1. Mn4O7F (Cc): r2SCAN+U mean Bader charge (Mn) 2.01 e, mean Bader charge (O) -1.04 e, mean Bader charge (F) -0.73 e